First-principles data

We ran SOGGA on Hf2HgC (hafnium mercury carbide) (Cmcm) and found that its density of states N(E) averaged over approximately EF ± 0.2 eV is 0.299 states/eV per atom.